Computed values

orthorhombic SrLaCuSe3 [Pnma] | r2SCAN+rVV10 | nearest neighbours (Cu–Se): 2.44 Å | nearest neighbours (La–Se): 2.95 Å | nearest neighbours (Sr–Se): 3.15 Å
monoclinic CsNa2TlI4 [P2/m] | r2SCAN+rVV10 | nearest neighbours (Na–I): 3.19 Å | nearest neighbours (Tl–I): 3.56 Å | nearest neighbours (Cs–I): 3.67 Å
hexagonal NbGe2 (niobium digermanide) [P6_222] | r2SCAN meta-GGA | nearest neighbours (Ge–Ge): 2.66 Å | nearest neighbours (Nb–Ge): 2.68 Å
monoclinic ordered LaGe0.25Si0.75 [Cm] | r2SCAN meta-GGA | nearest neighbours (Si–Si): 2.48 Å | nearest neighbours (Ge–Si): 2.54 Å | nearest neighbours (La–Si): 3.14 Å | nearest neighbours (La–Ge): 3.17 Å
monoclinic V4O3F5 [Cm] | r2SCAN+U | nearest neighbours (V–O): 1.89 Å | nearest neighbours (V–F): 2.03 Å
monoclinic CsAg(NO3)2 [C2/m] | r2SCAN meta-GGA | nearest neighbours (N–O): 1.24 Å | nearest neighbours (Ag–O): 2.29 Å | nearest neighbours (Cs–O): 3.12 Å
triclinic C6H6KNaO7 [P-1] | r2SCAN+rVV10 | nearest neighbours (H–O): 0.98 Å | nearest neighbours (H–C): 1.09 Å | nearest neighbours (C–O): 1.23 Å | nearest neighbours (Na–O): 2.32 Å | nearest neighbours (K–O): 2.63 Å
TlCuScCl6 [C2] | r2SCAN+U+rVV10 | nearest neighbours (Cu–Cl): 2.29 Å | nearest neighbours (Sc–Cl): 2.41 Å | nearest neighbours (Tl–Cl): 3.12 Å